formula, space group, functional, result
ZnMn3O4, "P-43m, no. 215", r2SCAN+U, μ₀M (noncollinearity allowed) 0.00 T; net moment per magnetic atom from an unconstrained noncollinear calculation 0.00 μ_B
Ag2ReI6, "R-3, no. 148", r2SCAN+rVV10, μ₀M (noncollinearity allowed) 0.00 T; stabilization energy of the lowest collinear or noncollinear state relative to the ferromagnet 39 meV per magnetic atom